First-principles data

In experiments on AlAsO4 (P3221), the formation enthalpy is -1431.1 kJ/mol, or -2.4721 eV/atom (298.15 K). Within PW91, AlAsO₄ (aluminum arsenate) (P3₂21) (remark: doubtful: it includes the strain energy of another functional's geometry) is found to have a formation energy of -2.0 eV per atom.